First-principles data

Ag2Mg3Y [P6/mmm]
functional: r2SCAN
shear modulus: 29.3 GPa
Young's modulus: 75.4 GPa
Poisson coefficient: 0.29
density: 4.83 g/cc
hydrostatic bulk modulus: 57.9 GPa
universal anisotropy index (5G_V/GR + KV/KR − 6): 0.17

Cs5Nb2S4Br9 [Immm]
functional: r2SCAN+rVV10
shear modulus: 7.3 GPa
Young's modulus: 19.0 GPa
Poisson coefficient: 0.30
density: 4.19 g/cc
hydrostatic bulk modulus: 15.8 GPa
universal anisotropy index (5G_V/GR + KV/KR − 6): 1.1

PtNiSb4 [P2/m]
functional: r2SCAN
shear modulus: 51.4 GPa
Young's modulus: 132 GPa
Poisson coefficient: 0.29
density: 9.10 g/cc
hydrostatic bulk modulus: 103 GPa
universal anisotropy index (5G_V/GR + KV/KR − 6): 0.83

C14H22O8P2S2 [P-1]
functional: r2SCAN+rVV10
shear modulus: 5.7 GPa
Young's modulus: 15.1 GPa
Poisson coefficient: 0.32
density: 1.62 g/cc
hydrostatic bulk modulus: 12.9 GPa
universal anisotropy index (5G_V/GR + KV/KR − 6): 2.4

Ag2SrF4 [C2/m]
functional: r2SCAN
shear modulus: 5.7 GPa
Young's modulus: 15.7 GPa
Poisson coefficient: 0.37
density: 4.98 g/cc
hydrostatic bulk modulus: 12.6 GPa
universal anisotropy index (5G_V/GR + KV/KR − 6): 7.7

Al4Li9 [C2/m]
functional: r2SCAN
shear modulus: 28.0 GPa
Young's modulus: 64.6 GPa
Poisson coefficient: 0.15
density: 1.30 g/cc
hydrostatic bulk modulus: 30.5 GPa
universal anisotropy index (5G_V/GR + KV/KR − 6): 2.4

Rb5InPb8 [R-3m]
functional: r2SCAN
shear modulus: 7.0 GPa
Young's modulus: 18.2 GPa
Poisson coefficient: 0.29
density: 6.48 g/cc
hydrostatic bulk modulus: 14.7 GPa
universal anisotropy index (5G_V/GR + KV/KR − 6): 1.5

InZnZr3 [P21/m]
functional: r2SCAN
shear modulus: 31.2 GPa
Young's modulus: 85.1 GPa
Poisson coefficient: 0.36
density: 7.19 g/cc
hydrostatic bulk modulus: 105 GPa
universal anisotropy index (5G_V/GR + KV/KR − 6): 3.6

LaInSb2 [P4/mmm]
functional: r2SCAN+rVV10
shear modulus: 18.2 GPa
Young's modulus: 49.5 GPa
Poisson coefficient: 0.36
density: 7.48 g/cc
hydrostatic bulk modulus: 59.0 GPa
universal anisotropy index (5G_V/GR + KV/KR − 6): 1.8

Mg6Ca7Si14 [P6/mmm]
functional: r2SCAN
shear modulus: 40.7 GPa
Young's modulus: 98.1 GPa
Poisson coefficient: 0.21
density: 2.24 g/cc
hydrostatic bulk modulus: 53.6 GPa
universal anisotropy index (5G_V/GR + KV/KR − 6): 0.17

La4RuSe2S [P2/m]
functional: r2SCAN+rVV10
shear modulus: 33.7 GPa
Young's modulus: 86.9 GPa
Poisson coefficient: 0.29
density: 6.41 g/cc
hydrostatic bulk modulus: 68.7 GPa
universal anisotropy index (5G_V/GR + KV/KR − 6): 0.52

tetragonal Fe8Sr8O23
functional: r2SCAN+U
shear modulus: 88.1 GPa
Young's modulus: 223 GPa
Poisson coefficient: 0.26
density: 5.47 g/cc
hydrostatic bulk modulus: 156 GPa
universal anisotropy index (5G_V/GR + KV/KR − 6): 0.18

CaAg2CuF6 [P21/c]
functional: r2SCAN
shear modulus: 19.5 GPa
Young's modulus: 53.7 GPa
Poisson coefficient: 0.38
density: 5.22 g/cc
hydrostatic bulk modulus: 70.6 GPa
universal anisotropy index (5G_V/GR + KV/KR − 6): 0.54

Rh2BaSi9 [C2/c]
functional: r2SCAN
shear modulus: 78.9 GPa
Young's modulus: 194 GPa
Poisson coefficient: 0.23
density: 4.75 g/cc
hydrostatic bulk modulus: 119 GPa
universal anisotropy index (5G_V/GR + KV/KR − 6): 0.03

NbTaAg6Te8 [P-4m2]
functional: r2SCAN+rVV10
shear modulus: 10.8 GPa
Young's modulus: 28.1 GPa
Poisson coefficient: 0.30
density: 6.31 g/cc
hydrostatic bulk modulus: 22.8 GPa
universal anisotropy index (5G_V/GR + KV/KR − 6): 0.49

Ga4PdIrSc2 [Amm2]
functional: r2SCAN
shear modulus: 48.5 GPa
Young's modulus: 129 GPa
Poisson coefficient: 0.33
density: 8.29 g/cc
hydrostatic bulk modulus: 124 GPa
universal anisotropy index (5G_V/GR + KV/KR − 6): 1.1

TiGaSe3 [Pnma]
functional: r2SCAN+rVV10
shear modulus: 16.9 GPa
Young's modulus: 43.3 GPa
Poisson coefficient: 0.28
density: 4.85 g/cc
hydrostatic bulk modulus: 32.8 GPa
universal anisotropy index (5G_V/GR + KV/KR − 6): 1.4

Ba2AgAs [Fm-3m]
functional: r2SCAN+rVV10
shear modulus: 22.9 GPa
Young's modulus: 56.9 GPa
Poisson coefficient: 0.24
density: 6.00 g/cc
hydrostatic bulk modulus: 36.9 GPa
universal anisotropy index (5G_V/GR + KV/KR − 6): 0.08

Sr3MgZn [Cmcm]
functional: r2SCAN
shear modulus: 12.4 GPa
Young's modulus: 30.6 GPa
Poisson coefficient: 0.23
density: 3.12 g/cc
hydrostatic bulk modulus: 19.0 GPa
universal anisotropy index (5G_V/GR + KV/KR − 6): 0.15

RhNb2Hf2 [I4/mmm]
functional: r2SCAN
shear modulus: 57.2 GPa
Young's modulus: 154 GPa
Poisson coefficient: 0.34
density: 11.7 g/cc
hydrostatic bulk modulus: 163 GPa
universal anisotropy index (5G_V/GR + KV/KR − 6): 0.03

Al9Ni2Ba [P6/mmm]
functional: r2SCAN
shear modulus: 52.8 GPa
Young's modulus: 131 GPa
Poisson coefficient: 0.24
density: 3.86 g/cc
hydrostatic bulk modulus: 85.9 GPa
universal anisotropy index (5G_V/GR + KV/KR − 6): 0.24
experiment: density 3.8 g/cm³ (single crystal, measured density)

Ta4Nb3Pd [P4/mmm]
functional: r2SCAN
shear modulus: 53.6 GPa
Young's modulus: 147 GPa
Poisson coefficient: 0.38
density: 13.1 g/cc
hydrostatic bulk modulus: 197 GPa
universal anisotropy index (5G_V/GR + KV/KR − 6): 0.06

OsYBa2O6 [Fm-3m]
functional: r2SCAN
shear modulus: 84.8 GPa
Young's modulus: 215 GPa
Poisson coefficient: 0.27
density: 7.36 g/cc
hydrostatic bulk modulus: 153 GPa
universal anisotropy index (5G_V/GR + KV/KR − 6): 0.39

Ni7Sc3P4 [C2/m]
functional: r2SCAN
shear modulus: 97.2 GPa
Young's modulus: 246 GPa
Poisson coefficient: 0.27
density: 6.29 g/cc
hydrostatic bulk modulus: 175 GPa
universal anisotropy index (5G_V/GR + KV/KR − 6): 0.08